Computed values

a Ge vacancy with added 4 H near the interface of pseudomorphic Si0.5Ge0.5 on Si(001), 3.5 Å into the Si0.5Ge0.5 from interface 1 by r2SCAN meta-GGA (remark: one site in one model; not checked against measurements) → binding energy (positive if bound) relative to 4 separate atoms of interstitial H 8.1 Å into the Si0.5Ge0.5 (Fermi level at mid-gap of Si0.5Ge0.5) 7.25 eV, binding energy (positive if bound) relative to 4 separate atoms of interstitial H 8.1 Å into the Si0.5Ge0.5 (Fermi level at the CBM of Si0.5Ge0.5) 6.00 eV